Calculated properties

With r2SCAN meta-GGA, we obtain for slip by 1/6[11-2] on (111) in Ge [Fd-3m] (in the glide set, under 3% tensile strain along the plane's normal, counting the work against that constant stress) a magnitude of the slip displacement vector of 2.318 Å.